Simulation summary

| Formula | Symmetry | Method | G-modulus [GPa] | Elastic modulus [GPa] |
|---|---|---|---|---|
| Be3SiAs2Se2 | P-4m2 | DFT (r2SCAN) | 60 | 145 |